ScInO₃ [R3c] was studied in mBJ (remark: doubtful), where its directionally averaged hole effective mass (harmonic mean) equals 2.708 m_e.
Sr₃Hf₂ZrO₉ [P4/mmm] (+1.5% biaxial strain in the (001) plane) was studied in DFT (r2SCAN) (remark: doubtful), where its directionally averaged hole effective mass (harmonic mean) equals 1.296 m_e.
Within DFT-PBEsol, Mg₂CrSeO₈ [Amm2] (remark: doubtful) is found to have a directionally averaged hole effective mass (harmonic mean) of 2.042 m_e.
Within mBJ, ScInGa₂O₆ [P3m1] (+1% biaxial strain in the (0001) plane) (remark: doubtful) is found to have a directionally averaged hole effective mass (harmonic mean) of 2.132 m_e.
Within DFT (r2SCAN), Ruddlesden–Popper Sr₃Ti₂O₇ [I4/mmm] (+2% biaxial strain in the (001) plane) is found to have a directionally averaged hole effective mass (harmonic mean) of 1.473 m_e.
spinel CdY2Se4 [Fd-3m] (+2.25% shear strain between [110] and [001]) was studied in DFT-PBEsol, where its directionally averaged hole effective mass (harmonic mean) equals 0.316 m_e, its total energy per atom referenced to zero strain equals 1.039 meV atom⁻¹ and its shear stress equals 0.526 GPa.
A sheet of BiSbS₃ (+3% biaxial strain in its plane) was studied in SCAN, where its directionally averaged hole effective mass (harmonic mean) equals 1.088 m_e, its total energy per atom referenced to zero strain equals 14.28 meV atom⁻¹ and its average in-plane stress σ2D (+ tensile, − compressive) equals 2.818 N/m.
Within DFT-PBEsol, rhombohedral BiFeO₃ [R3c] is found to have a directionally averaged hole effective mass (harmonic mean) of 2.920 m_e and a maximum site-projected spin moment of 3.456 μ_B. When it is measured, the ordered moment is 3.8 μB (for Fe, approximate).
CaPbHf₂O₆ [P4/mmm] was studied in SCAN (remark: doubtful), where its directionally averaged hole effective mass (harmonic mean) equals 1.803 m_e.
Within DFT-PBEsol, ordered BiAl₀.₅Ga₀.₅O₃ [R3] is found to have a directionally averaged hole effective mass (harmonic mean) of 1.676 m_e.
SnTiI8 [P2] was studied in DFT-PBE, where its directionally averaged hole effective mass (harmonic mean) equals 0.685 m_e.
Within DFT-PBEsol, ordered Sn₀.₂₅Si₀.₇₅C [P4̄3m] (+1.6% uniaxial strain along [111]) is found to have a directionally averaged hole effective mass (harmonic mean) of 0.617 m_e, a total energy per atom referenced to zero strain of 3.899 meV atom⁻¹ and a stress along the uniaxial loading direction (positive for tension) of 6.608 GPa.
Within LAK, ordered Sn₀.₇₅Si₀.₂₅C [P4̄3m] (+1.6% biaxial strain in the (001) plane) is found to have a directionally averaged hole effective mass (harmonic mean) of 0.475 m_e, a total energy per atom referenced to zero strain of 6.231 meV atom⁻¹ and an average of the two in-plane principal stresses (tension taken as positive) of 4.157 GPa.
Within r2SCAN+rVV10, Li₂SbPO₆ [R3̄] is found to have a directionally averaged hole effective mass (harmonic mean) of 2.093 m_e.
Within DFT-PBEsol, Na₃AgS₂ [Ibam] (-0.5% biaxial strain in the (001) plane) is found to have a directionally averaged hole effective mass (harmonic mean) of 1.254 m_e, a total energy per atom referenced to zero strain of 0.265 meV atom⁻¹ and an average of the two in-plane principal stresses (tension taken as positive) of -0.259 GPa.
Within PBE+D3(BJ), ZrSn3S2Se6 [P3m1] is found to have a directionally averaged hole effective mass (harmonic mean) of 0.570 m_e.
ScAlAs₂ [P3m1] was studied in DFT (r2SCAN) (remark: doubtful), where its directionally averaged hole effective mass (harmonic mean) equals 0.516 m_e.
Within PBE+D3(BJ), SiGe5N8 [Pm] (-1% biaxial strain in the (010) plane) is found to have a directionally averaged hole effective mass (harmonic mean) of 1.508 m_e.
Within r2SCAN+rVV10, SnSi₂O₆ [C222] (on the lattice of GeSi2O6) (remark: doubtful) is found to have a directionally averaged hole effective mass (harmonic mean) of 2.018 m_e.
Ba₃SnHf₂O₉ [P4/mmm] was studied in DFT-PBEsol, where its directionally averaged hole effective mass (harmonic mean) equals 1.291 m_e, its VRH shear modulus G equals 102.5 GPa, its isotropic Young's modulus in the Voigt–Reuss–Hill (VRH) scheme equals 254.4 GPa, its C11 equals 321.5 GPa and its C12 equals 82.74 GPa.
Within PBE+D3(BJ), Hf3ZrS3Se5 [P3m1] (+2.4% biaxial strain in the (0001) plane) is found to have a directionally averaged hole effective mass (harmonic mean) of 0.340 m_e, a total energy per atom referenced to zero strain of 11.86 meV atom⁻¹ and an average of the two in-plane principal stresses (tension taken as positive) of 3.315 GPa.
Sc₂O₃ [C2/m] (-3.6% uniaxial strain along [001]) was studied in DFT (r2SCAN), where its directionally averaged hole effective mass (harmonic mean) equals 2.771 m_e, its total energy per atom referenced to zero strain equals 11.12 meV atom⁻¹ and its stress along the uniaxial loading direction (positive for tension) equals -7.428 GPa.
tetragonal KSbF₆ [P4₂/mcm] was studied in DFT-PBEsol (remark: doubtful), where its directionally averaged hole effective mass (harmonic mean) equals 6.364 m_e.
Within SCAN, Cd₃S₂Se [Cm] is found to have a directionally averaged hole effective mass (harmonic mean) of 0.350 m_e.
ordered Ga₀.₅Al₀.₅P₀.₂₅As₀.₇₅ [Cm] (+2% uniaxial strain along [100], other dimensions held) was studied in DFT (r2SCAN), where its directionally averaged hole effective mass (harmonic mean) equals 0.211 m_e, its total energy per atom referenced to zero strain equals 4.147 meV atom⁻¹ and its stress along the uniaxial loading direction (positive for tension) equals 3.068 GPa.
Within DFT (r2SCAN), CdInAlO₄ [R3m] is found to have a directionally averaged hole effective mass (harmonic mean) of 2.728 m_e.
Within DFT (LDA), ScBN2 [Pmm2] (remark: doubtful: the gap is so narrow that the bands may be inverted) is found to have a directionally averaged hole effective mass (harmonic mean) of 1.237 m_e.
Within DFT-PBEsol, GeSiN2O [P21] (+1.2% biaxial strain in the (001) plane) (remark: doubtful) is found to have a directionally averaged hole effective mass (harmonic mean) of 5.898 m_e.
Within mBJ, CdZn₂S₂Se [P3m1] (+2.4% biaxial strain in the (0001) plane) is found to have a directionally averaged hole effective mass (harmonic mean) of 0.558 m_e.
Within GLLB-SC, GaAlO₃ [P2₁] (+1.5% uniaxial strain along [100]) (remark: doubtful) is found to have a directionally averaged hole effective mass (harmonic mean) of 5.835 m_e.
ordered In₀.₇₅Al₀.₂₅N [Pm] (+2% uniaxial strain along [100]) was studied in DFT (r2SCAN), where its directionally averaged hole effective mass (harmonic mean) equals 0.252 m_e, its total energy per atom referenced to zero strain equals 3.932 meV atom⁻¹ and its stress along the uniaxial loading direction (positive for tension) equals 4.630 GPa.
CuIn5S4Se4 [Cmm2] was studied in DFT (r2SCAN) (remark: doubtful), where its directionally averaged hole effective mass (harmonic mean) equals 1.336 m_e.